[rev-vdW-DF2] c-CH(CH3)CH2N(CH3)2SiHO/Ni(111): shortest bond from adsorbate Si to surface Ni = 2.19 Å, shortest bond from adsorbate H to surface Ni = 1.56 Å, longest C-C bond length within the adsorbate = 1.53 Å, longest C-N bond length within the adsorbate = 1.49 Å, N-Si bond length within the adsorbate = 2.07 Å, Si-H bond length within the adsorbate = 1.79 Å